* monoclinic MnV2Br6 (C2/m), neutral antisite Mn on the vanadium sublattice, 27-site supercell: HSEsol (remark: not the ground state) calculated largest energy gap near the Fermi level 3.272 eV, calculated ε(lowest unoccupied) − ε(highest occupied) 3.272 eV, net spin magnetisation per cell 35 μB, maximum local spin moment 4.659 μB
* tetragonal Ga6La (P4/nbm), substitutional In on the Ga site (5-fold site), 1 of 24 replaced: PET-MAD-S 1.6 (machine-learned potential) (remark: doubtful) ΔE_sub 0.58 eV
* Ti2Ir3Sn2 (R3m), (11-20) surface, 8.8 Å film: optB88-vdW vacuum work function 4.52 eV
* monoclinic In2Tl3I5(1 1 0) surface (C2/m), 9.2 Å thin film: MS-B86bl IP 5.14 eV
* RbCdGeAs2 (P-1), (110) surface, 12.5 Å film: HISS E_vac − E_CBM 2.40 eV
* NiTa2O6 (P42/mnm), (100) surface, 9.5 Å film: r²SCAN+rVV10 maximum local spin moment 1.676 μB
* RbKPdBr4 (Pmmm): HSE06 hybrid DFT calculated largest energy gap near the Fermi level 2.728 eV, calculated ε(lowest unoccupied) − ε(highest occupied) 2.728 eV
* Cr2O3, thin film exposing the (010) face, around 8 angstroms thick, outermost chromium swapped out for manganese: MS-B86bl electronic DOS in a window of about ±0.2 eV centered on the Fermi energy 0.196 states/eV per atom, spin polarisation near the Fermi level 100 %, maximum local spin moment 3.817 μB
* monoclinic AlSc3O6 (C2/m), substitutional Y on the Sc site (5-fold site), 1 of 12 replaced: HSE06 hybrid DFT ΔE_sub -0.38 eV
* monoclinic Bi2AgO3F(0 1 0) surface (P21/m), 3.5 Å thin film: r²SCAN+D4 IP 5.01 eV
* Pb2CdSeTe2 (C2/m), (100) surface, 13.0 Å film: HISS (remark: doubtful: it includes the strain energy of another functional's geometry) E_surf 0.23 J m⁻²
* Al2NiPd6, thin film exposing the (001) face, ~12 Å thick ({110} of the parent tetragonal lattice): r2SCAN meta-GGA electronic DOS in a window of about ±0.2 eV centered on the Fermi energy 0.567 states/eV per atom
* Si6C5Ge (C222), neutral C vacancy (site 2 of 3), 72-atom cell, from the pure elements: HSE06 hybrid DFT (remark: doubtful: it includes the strain energy of another functional's geometry) formation energy E_f 2.66 eV
* tetragonal AlPdCaSi2 (I-4m2), substitutional Ga on the Si site, 1 of 18 replaced: r2SCAN meta-GGA electronic DOS in a window of about ±0.4 eV centered on the Fermi energy 0.201 states/eV per atom
* ScCoGe (P-62m), (10-10) surface, 16.5 Å film: r2SCAN meta-GGA electronic DOS in a window of about ±0.2 eV centered on the Fermi energy 0.669 states/eV per atom
* hexagonal Ag3Pd (P63/mmc): DFT (PBEsol) electronic DOS in a window of about ±0.4 eV centered on the Fermi energy 0.292 states/eV per atom